Simulation summary

Compound, Space group, Method, Result
Rb2SmTmS4 (rubidium samarium thulium sulfide), P2/m, r2SCAN+rVV10, distance between the nearest thulium and sulfur atoms 2.73 Å; distance between the nearest samarium and sulfur atoms 2.80 Å; distance between the nearest rubidium and sulfur atoms 3.27 Å
CaLa2RuO6 (calcium lanthanum ruthenium oxide), P2_1/c, r²SCAN, distance between the nearest ruthenium and oxygen atoms 1.99 Å; distance between the nearest calcium and oxygen atoms 2.27 Å; distance between the nearest lanthanum and oxygen atoms 2.39 Å
Cu3Ti3S8 (copper titanium sulfide), R-3m, r²SCAN, distance between the nearest copper and sulfur atoms 2.24 Å; distance between the nearest titanium and sulfur atoms 2.42 Å
maxwellite (NaFe(AsO4)F), -, r2SCAN+U, distance between the nearest arsenic and oxygen atoms 1.69 Å; distance between the nearest iron and fluorine atoms 1.96 Å; distance between the nearest sodium and fluorine atoms 2.22 Å
intermetallic SrMg2Bi2, C2/m, r2SCAN+rVV10, distance between the nearest magnesium and bismuth atoms 2.93 Å; distance between the nearest strontium and bismuth atoms 3.36 Å
Ta3GeC2, P6_3/mmc, r²SCAN, distance between the nearest tantalum and carbon atoms 2.18 Å; distance between the nearest tantalum and germanium atoms 2.75 Å
Hf2V3Al, R-3m, r²SCAN, closest V–V contact distance 2.58 Å; distance between the nearest vanadium and aluminum atoms 2.67 Å; distance between the nearest hafnium and aluminum atoms 3.04 Å
Ba2PoO5, C2/c, r²SCAN, distance between the nearest polonium and oxygen atoms 2.01 Å; distance between the nearest barium and oxygen atoms 2.63 Å
intermetallic TiRu4Ga3, I4/mmm, r²SCAN, distance between the nearest ruthenium and gallium atoms 2.58 Å; distance between the nearest titanium and ruthenium atoms 2.63 Å
Ba3GaBi, C2/m, r2SCAN+rVV10, closest Ga–Ga contact distance 2.87 Å; distance between the nearest barium and gallium atoms 3.27 Å; distance between the nearest barium and bismuth atoms 3.53 Å; closest Ba–Ba contact distance 3.57 Å
intermetallic Sc3Co2Pd, P4/mmm, r²SCAN, distance between the nearest scandium and cobalt atoms 2.70 Å; distance between the nearest scandium and palladium atoms 2.84 Å
Rb2NaUCl6 (rubidium sodium uranium chloride), P2_1/c, r2SCAN+U, distance between the nearest uranium and chlorine atoms 2.76 Å; distance between the nearest sodium and chlorine atoms 2.77 Å; distance between the nearest rubidium and chlorine atoms 3.31 Å